Simulation summary

1. (100)-oriented MgCu₂O₃ surface (space group Pmmn, No. 59), 8.1 Å slab: PBE maximum local spin moment 0.000 Bohr magnetons